| formula | theory | remark | reaction energy (each species adsorbed separately) [eV] |
|---|---|---|---|
| reaction cyclo[C(C)CCC(CC)CHCH]* → cyclo[C(C)CCC(C)CHCH]* + C* on Ru(10-15) | r2SCAN+rVV10//rev-vdW-DF2 | not checked against measurements | 0.05 |